Crystal & Symmetry & Theory & Remark & Heat of formation [eV atom⁻¹] \\
\hline
yttrium gallium aluminum nitride (YGaAlN$_3$) & P6$_3$mc, hexagonal & r2SCAN meta-GGA & - & -1.11 \\
Bi4Se2S & R-3m & r²SCAN+rVV10 & - & -0.32 \\
BaCsCO$_3$F & P$\bar{6}$m2, hexagonal & DFT-LDA & doubtful: it includes the strain energy of another functional's geometry & -2.68 \\
In3TiRh4 & P4/mmm & vdW-DF & doubtful: it includes the strain energy of another functional's geometry & -0.41 \\